Simulation summary

| Formula | System | Theory | Remark | Cu 2p3/2 BE shift from the substrate signal [eV] |
|---|---|---|---|---|
| bare Cu₂O (111) substrate | surface Cu atom (bonded to O, and to Cl of the adsorbate; 0.5 Å below the adsorbate-free surface's top heavy atom) beside reacted AlMe2Cl (split into CH3AlCl (on Cu and O) and CH3O (with O from the slab, with no bond to the surface)), adsorption density 0.81 nm⁻² | HSE06 ΔSCF on r2SCAN+rVV10 geometries | its lab check passed, but had no case like this; another termination may be more stable; the surface is metastable, as it has a lower form; other products may be lower; less sure for a transition metal in a compound | 0.60 |